Q: What does HISS give for a Si vacancy with added 3 H near the interface of SiO2 on the polar faces of 4H-SiC (0.7 Å into the 4H-SiC from interface 1, the Si face, (0001), of 4H-SiC against SiO2) (remark: one site in one model; shallow levels aren't counted; the passivant doesn't stay bonded at the defect; the defect moves or rebonds away from this site; includes a wider rearrangement of the stack; its rebonding leaves an atom further out short of a bond; its depth differs with its charge)?
A: The trap charge state in equilibrium with E$_{F}$ at E$_{v}$ of 4H-SiC is 4 e and the stable charge state at the CBM of 4H-SiC is -1 e.